| crystal | case | theory | remark | min E_seg vs. substitutional solute in bulk MoSi2 (E_seg < 0: segregation favored) [eV] |
|---|---|---|---|---|
| Al substituting for Mo at the coincidence interface of tetragonal MoSi2(110) with Ti(0001) | one solute atom per 0.71 nm², matched at 4:9 surface cells, rotated by 0.1°, Ti strained by 2.8% and 2.5% | PBEsol | not checked against measurements; an idealized interface, with no sites tried inside the Ti | -2.40 |